Simulation summary

1. Nb9AsO25 in P4/n, +1.5% uniaxial strain along [110]: r2SCAN+rVV10 mean electron effective mass 1.05 electron masses
2. ordered Mg0.5Cd0.5O in P4/nmm, no. 129: DFT (r2SCAN) mean electron effective mass 0.27 electron masses
3. RbAlS2 in P42/m, no. 84: DFT (PBEsol) mean electron effective mass 0.42 electron masses
4. C6H16O14 in P-1, at 0.5 GPa: r2SCAN+D3(BJ) mean electron effective mass 0.67 electron masses
5. Sn2GeZnSe4 in Pm, no. 6: hybrid DFT (HSE06) mean electron effective mass 0.35 electron masses
6. C20H8S2 in P21/c, at 1.5 GPa: r2SCAN+D3(BJ) (remark: doubtful: the result may have an error that comes from the set-up or the analysis) mean electron effective mass 7.59 electron masses
7. Sc2ZnSnN4 in Pm, no. 6: mBEEF mean electron effective mass 0.21 electron masses
8. Ba2BiNbO6 in R3, no. 146: rev-vdW-DF2 mean electron effective mass 2.02 electron masses
9. MgZn6Se5Te2 in R3m, no. 160, (0001) plane strained biaxially by +1.6%: DFT (r2SCAN) mean electron effective mass 0.13 electron masses
10. C3H20N4S10 in Fmm2: rVV10 mean electron effective mass 1.00 electron masses
11. Na2MgZrSeS3 in Pm, no. 6: DFT (PBEsol) mean electron effective mass 0.46 electron masses
12. MgBi2O4 in C2/m, no. 12: LAK mean electron effective mass 0.63 electron masses
13. SbAs3Te6 in P21/m, no. 11, (001) plane strained biaxially by +3.6%: DFT (r2SCAN) mean electron effective mass 0.16 electron masses
14. spinel CdAl2O4 in Fd-3m, at 4 GPa: MN12-SX mean electron effective mass 0.37 electron masses
15. LiH3O2 in C2/m, -1.5% biaxial strain in the (001) plane: r2SCAN-L mean electron effective mass 0.57 electron masses
16. C2H6Te2 in P212121, no. 19: r2SCAN+rVV10 mean electron effective mass 1.00 electron masses
17. Na3Ba3As2Bi in P-62m, no. 189, pressurized to 3 GPa: hybrid DFT (HSE06) mean electron effective mass 0.26 electron masses
18. scheelite-type YVO4 in I41/a, +1.2% biaxial strain in the (100) plane: OFR2 (remark: doubtful) mean electron effective mass 2.99 electron masses
19. Cs2GeCl2At2 in I4/mmm, no. 139, same cell size and shape as Cs2SnCl2At2: SCAN mean electron effective mass 0.34 electron masses
20. BaBi2O4 in Fd-3m: TASK mean electron effective mass 0.50 electron masses
21. gamma-Ge3N4 in Fd-3m, -0.8% biaxial strain in the (110) plane: DFT (PBEsol) mean electron effective mass 0.37 electron masses
22. MgLa2SiO6 in R-3, no. 148: PBEsol+D3 mean electron effective mass 0.83 electron masses
23. Bi3NbO7 in C2221, no. 20: DFT (PBEsol) mean electron effective mass 0.60 electron masses
24. C24H28N2O4 in C2/c, at 3 GPa: rVV10 mean electron effective mass 1.37 electron masses